Simulation summary

* freestanding (011)-oriented nonpolar Pbcn Hf0.5Zr0.5O2 thin film with a thickness of 3 cation layers, 4.9 x 5.7 x 5.2 Å reference cell for hkl, interleaved Hf and Zr planes, uncovered surfaces: one-shot HSE06 on r2SCAN+rVV10 orbitals and geometries (remark: not checked against measurements) energy of the crystal that it was cut from relative to the bulk monoclinic (P21/c) phase 82.2 meV per cation
* Si(100)-(2×1):F with F–Si–Si–F dimers, surface Si atom (bonded to F and 3 Si; 1.5 Å below the surface's top heavy atom; one of 8 alike): HSE06 ΔSCF on r2SCAN+rVV10 geometries core-level Si 2p3/2 binding energy (from the vacuum level, calibrated to one measured line) 106.81 eV, core-level Si 2p3/2 binding-energy shift (relative to the substrate's own line) 1.09 eV
* gaseous ZrCpCl2⁺, singlet, cation of: dichloro(cyclopentadienyl)zirconium: ωB97X-D3(BJ) shortest Zr-C distance (center to ligand) 2.417 Å, longest Zr-C distance (center to ligand) 2.454 Å, Zr-Cl distance (center to ligand) 2.295 Å, Cl-Zr-Cl angle 116 degrees, Cl-Zr-Cp angle 119 degrees
* amorphous carbon-doped silicon oxide (SiCOH) with a methyl/Si molar ratio of unity (represented by Si22C22O33H66), one Ne atom, closest guest–host pair Ne···H at 2.48 Å, in one cell's bottleneck centred 1.56 Å from the nearest atom of the glass without the guest: r2SCAN+rVV10 (remark: not checked against measurements; the glass is a bond-switching model) barrier to permeation (highest point of the easiest path through the glass, relative to the free gas) 0.02 eV, barrier to diffusion (highest point of the easiest path through the glass, relative to the lowest site) 0.14 eV, zero-point correction to the barrier to permeation 0.01 eV
* decomposition of surface-bound CFO to surface-bound CO and fluorine adatom on Rh(211): RPBE//rev-vdW-DF2 (remark: not checked against measurements) reaction energy (each species adsorbed separately) -1.14 eV
* noncrystalline SiO2 with a mixed termination of Me3SiO (2.1 per nm²) and OH (2.1 per nm²), etch step (*O)3Si(OSi(CH3)3) + HCl(g) → (*O)2SiCl(OSi(CH3)3) + *OH (HCl breaking the Si-O back bond), reaction site: Si, initial bonds to O: 1.59, 1.61, 1.65 and 1.65 Å, bond broken: 1.65 Å, cell area: 1.45 nm²: r2SCAN+rVV10 (remark: this method missed its lab check on barriers; one patch of a glass that a learned potential made; one site of one small amorphous model) activation barrier (from the adsorbed state) 1.54 eV, transition-state energy (relative to the separated reactants) 1.17 eV, reverse barrier 2.15 eV
* cubic Cu (space group Fm-3m), substitutional Bi (Bi_Cu): LAK + defect scattering theory residual resistivity in the dilute limit 4.90 μΩ cm per at.%
* bare, unpassivated amorphous InGaZnO4, Cl atom (bonded to In, and to Zn of the surface) of intact adsorbed InCl3, surface coverage 0.86 nm⁻²: r2SCAN ΔSCF on r2SCAN+rVV10 geometries (remark: its lab check passed, but had no case like this; one small patch, and a learned potential made the glass) core-level Cl 2p3/2 binding energy (from the vacuum level of the adsorbate-free surface, calibrated to one measured line) 204.75 eV